1. rutile TiO2, point defect Cu_{Ti}, charge +2, spin 5/2, about C1 symmetry, nucleus: Cu with 6 O at 1.95 to 1.97 Å, part of the defect and with the most spin: r2SCAN on HSE06 geometries (remark: transition-metal guests' couplings missed their lab check; a lower, rearranged state exists; much of the isotropic part may be the PAW potential's error; the orbital term is left out, and may be large) copper-63 isotropic hyperfine parameter -126 MHz
2. alpha-quartz SiO2 in P3_221, point defect Cu_{Si}, charge -2, spin 1/2, about C2 symmetry, nucleus: Cu with 4 O at 1.87 to 1.93 Å, part of the defect and with the most spin: HSE06 (remark: transition-metal guests' couplings missed their lab check; much of the isotropic part may be the PAW potential's error; the orbital term is left out, and may be large) copper-63 isotropic hyperfine parameter -213 MHz
3. diamond cubic Si in Fd-3m, Cu on Si's site, charge -2, spin 1/2, about Cs symmetry, nucleus: Cu with 4 Si at 2.27 to 2.31 Å, part of the defect, 2.31 Å from the atom with the most spin: HSE06 (remark: transition-metal guests' couplings missed their lab check; much of the isotropic part may be the PAW potential's error; the orbital term is left out, and may be large) copper-63 isotropic hyperfine parameter -41.6 MHz